{"compound": "t-phase Hf0.5Zr0.5O2 (P42/nmc) with 6.25% Sc (cation-site basis) and 1.56% compensating O vacancies (O-site basis)", "system": "clamped to the polar phase's (001) plane at -2% biaxial strain, in its own lowest orientation, one quasi-random Hf15Zr15Sc2O63 cell", "method": "r2SCAN+rVV10", "mean Bader charge of Sc [e]": 2.12, "mean Bader charge of Hf [e]": 2.73, "mean Bader charge of Zr [e]": 2.70, "mean Bader charge of O [e]": -1.36}
{"compound": "(Sc, F)-codoped Pbcn ZrO2 with 6.25% of the cations replaced by Sc and 3.12% of the anions by F", "system": "stress-free, one quasi-random Zr30Sc2O62F2 cell", "method": "r2SCAN+rVV10", "mean Bader charge of Sc [e]": 2.15, "mean Bader charge of Zr [e]": 2.70, "mean Bader charge of O [e]": -1.35, "mean Bader charge of F [e]": -0.82}
{"compound": "t-phase HfO2 (P42/nmc) with 12.5% Sc (cation-site basis) and 3.12% compensating O vacancies (O-site basis)", "system": "clamped to the polar phase's (111) plane at 0% biaxial strain, in its own lowest orientation, one quasi-random Hf28Sc4O62 cell", "method": "r2SCAN+rVV10", "remark": "the tetragonal cell is distorted, and is tetragonal only on average", "mean Bader charge of Sc [e]": 2.11, "mean Bader charge of Hf [e]": 2.73, "mean Bader charge of O [e]": -1.37}
{"compound": "monoclinic (P21/c) HfO2 with Sc on 3.12% of cation sites and F on 1.56% of anion sites", "system": "stress-free, one quasi-random Hf31ScO63F cell", "method": "r2SCAN+rVV10", "mean Bader charge of Sc [e]": 2.14, "mean Bader charge of Hf [e]": 2.72, "mean Bader charge of O [e]": -1.36, "mean Bader charge of F [e]": -0.81}
{"compound": "rock salt Al0.75Sc0.25N with Hf on 18.8% of the cation sites and compensating vacancies on 6.25% of the cation sites", "system": "stress-free, one quasi-random Al24Sc12Hf9N48 cell", "method": "r2SCAN+rVV10", "mean Bader charge of Sc [e]": 1.89, "mean Bader charge of Al [e]": 2.52, "mean Bader charge of Hf [e]": 2.37, "mean Bader charge of N [e]": -2.18}
{"compound": "Sc-doped monoclinic HfO2 (P21/c) with Sc on 6.25% of cation sites and charge-compensating vacancies on 1.56% of O sites", "system": "clamped to the polar phase's (001) plane at -3% biaxial strain, in its own lowest orientation, one quasi-random Hf30Sc2O63 cell", "method": "r2SCAN+rVV10", "mean Bader charge of Sc [e]": 2.10, "mean Bader charge of Hf [e]": 2.71, "mean Bader charge of O [e]": -1.35}
{"compound": "t-ZrO2 (space group P42/nmc) with 6.25% Sc on cation sites, 1.56% compensating V_O and 1.56% uncompensated V_O, each per O site", "system": "stress-free, one quasi-random Zr30Sc2O62 cell", "method": "r2SCAN+rVV10", "mean Bader charge of Sc [e]": 2.13, "mean Bader charge of Zr [e]": 2.65, "mean Bader charge of O [e]": -1.35}
{"compound": "cation-deficient rocksalt ZnO with 4.17% Sc and 2.08% compensating vacancies on the cation sublattice", "system": "stress-free, one quasi-random Zn45Sc2O48 cell", "method": "r2SCAN+rVV10", "mean Bader charge of Sc [e]": 2.08, "mean Bader charge of Zn [e]": 1.33, "mean Bader charge of O [e]": -1.34}
{"compound": "antipolar orthorhombic (Pbca) ZrO2 co-doped with 3.12 cat.% Sc and 3.12 cat.% Nb", "system": "stress-free, one quasi-random Zr30ScNbO64 cell", "method": "r2SCAN+rVV10", "mean Bader charge of Sc [e]": 2.14, "mean Bader charge of Zr [e]": 2.69, "mean Bader charge of Nb [e]": 2.88, "mean Bader charge of O [e]": -1.34}
{"compound": "t-phase Hf0.25Zr0.75O2 (P42/nmc) with 6.25% Sc (cation-site basis) and 1.56% compensating O vacancies (O-site basis)", "system": "stress-free, one quasi-random Zr23Hf7Sc2O63 cell", "method": "r2SCAN+rVV10", "mean Bader charge of Sc [e]": 2.13, "mean Bader charge of Zr [e]": 2.70, "mean Bader charge of Hf [e]": 2.73, "mean Bader charge of O [e]": -1.36}
{"compound": "polar o-ZrO2 with 6.25% of the cations replaced by Sc and 1.56% of the O sites left vacant as compensation", "system": "(111) film at -2% biaxial strain, one quasi-random Zr30Sc2O63 cell", "method": "r2SCAN+rVV10", "mean Bader charge of Sc [e]": 2.11, "mean Bader charge of Zr [e]": 2.68, "mean Bader charge of O [e]": -1.34}
{"compound": "t-phase Hf0.5Zr0.5O2 (space group P42/nmc) with 12.5 cation% Sc and 12.5 cation% Ta", "system": "stress-free, one quasi-random Hf12Zr12Sc4Ta4O64 cell", "method": "r2SCAN+rVV10", "mean Bader charge of Sc [e]": 2.14, "mean Bader charge of Hf [e]": 2.74, "mean Bader charge of Zr [e]": 2.69, "mean Bader charge of Ta [e]": 3.02, "mean Bader charge of O [e]": -1.34}
{"compound": "Sc-doped GaN in the planar-constrained layered hexagonal phase (41.7% cation substitution, dopants sequentially filling neighboring (0001) planes)", "system": "stress-free, Ga28Sc20N48 cell", "method": "r2SCAN+rVV10", "mean Bader charge of Sc [e]": 1.89, "mean Bader charge of Ga [e]": 1.67, "mean Bader charge of N [e]": -1.76}
{"compound": "polar o-ZrO2 co-doped with cation-site Sc (3.12%) and anion-site Cl (1.56%)", "system": "stress-free, one quasi-random Zr31ScO63Cl cell", "method": "r2SCAN+rVV10", "mean Bader charge of Sc [e]": 2.07, "mean Bader charge of Zr [e]": 2.69, "mean Bader charge of O [e]": -1.34, "mean Bader charge of Cl [e]": -0.69}
{"compound": "vacancy-compensated ZB Al0.75Sc0.25N (4.17% of cation sites and 4.17% of N sites vacant)", "system": "stress-free, one quasi-random Al34Sc12N46 cell", "method": "r2SCAN+rVV10", "mean Bader charge of Sc [e]": 1.86, "mean Bader charge of Al [e]": 2.48, "mean Bader charge of N [e]": -2.32}
{"compound": "polar o-Hf0.5Zr0.5O2 with 12.5% of the cations replaced by Sc and 3.12% of the O sites left vacant as compensation", "system": "(111) film at 0% biaxial strain, one quasi-random Hf14Zr14Sc4O62 cell", "method": "r2SCAN+rVV10", "mean Bader charge of Sc [e]": 2.12, "mean Bader charge of Hf [e]": 2.72, "mean Bader charge of Zr [e]": 2.68, "mean Bader charge of O [e]": -1.36}
{"compound": "antipolar orthorhombic (Pbca) Hf0.5Zr0.5O2 co-doped with 3.12 cat.% Sc and 3.12 cat.% Ta", "system": "stress-free, one quasi-random Hf15Zr15ScTaO64 cell", "method": "r2SCAN+rVV10", "mean Bader charge of Sc [e]": 2.14, "mean Bader charge of Hf [e]": 2.73, "mean Bader charge of Zr [e]": 2.69, "mean Bader charge of Ta [e]": 3.04, "mean Bader charge of O [e]": -1.35}
{"compound": "t-phase Hf0.5Zr0.5O2 (space group P42/nmc) with 6.25 cation% Sc and 3.12 cation% W", "system": "stress-free, one quasi-random Zr15Hf14Sc2WO64 cell", "method": "r2SCAN+rVV10", "mean Bader charge of Sc [e]": 2.14, "mean Bader charge of Hf [e]": 2.74, "mean Bader charge of Zr [e]": 2.70, "mean Bader charge of W [e]": 3.09, "mean Bader charge of O [e]": -1.35}
{"compound": "(Sc, F)-codoped Pbcn ZrO2 with 12.5% of the cations replaced by Sc and 6.25% of the anions by F", "system": "stress-free, one quasi-random Zr28Sc4O60F4 cell", "method": "r2SCAN+rVV10", "mean Bader charge of Sc [e]": 2.15, "mean Bader charge of Zr [e]": 2.70, "mean Bader charge of O [e]": -1.35, "mean Bader charge of F [e]": -0.82}
{"compound": "t-HfO2 (space group P42/nmc) with 6.25% Sc on cation sites, 1.56% compensating V_O and 1.56% uncompensated V_O, each per O site", "system": "stress-free, one quasi-random Hf30Sc2O62 cell", "method": "r2SCAN+rVV10", "remark": "the tetragonal cell is distorted, and is tetragonal only on average", "mean Bader charge of Sc [e]": 1.98, "mean Bader charge of Hf [e]": 2.70, "mean Bader charge of O [e]": -1.37}
{"compound": "layered hexagonal (held flat) AlN with Sc on 25% of the cation sites, with the dopants filling adjacent basal planes in turn", "system": "stress-free, Al36Sc12N48 cell", "method": "r2SCAN+rVV10", "mean Bader charge of Sc [e]": 1.87, "mean Bader charge of Al [e]": 2.51, "mean Bader charge of N [e]": -2.35}
{"compound": "scandium-doped Hf0.5Zr0.5O2, antipolar orthorhombic phase (Pbca), 18.8% of cation sites doped, 4.69% of oxygen sites vacant as compensation", "system": "stress-free, one quasi-random Hf13Zr13Sc6O61 cell", "method": "r2SCAN+rVV10", "mean Bader charge of Sc [e]": 2.13, "mean Bader charge of Hf [e]": 2.72, "mean Bader charge of Zr [e]": 2.69, "mean Bader charge of O [e]": -1.36}
{"compound": "scandium and tantalum co-doped HfO2, monoclinic P21/c polymorph, 3.12% and 3.12% of cation sites respectively", "system": "stress-free, one quasi-random Hf30ScTaO64 cell", "method": "r2SCAN+rVV10", "mean Bader charge of Sc [e]": 2.13, "mean Bader charge of Hf [e]": 2.72, "mean Bader charge of Ta [e]": 3.04, "mean Bader charge of O [e]": -1.36}
{"compound": "t-phase ZrO2 (space group P42/nmc) with 12.5 cation% Sc and 12.5 cation% Ta", "system": "stress-free, one quasi-random Zr24Sc4Ta4O64 cell", "method": "r2SCAN+rVV10", "mean Bader charge of Sc [e]": 2.14, "mean Bader charge of Zr [e]": 2.70, "mean Bader charge of Ta [e]": 3.01, "mean Bader charge of O [e]": -1.33}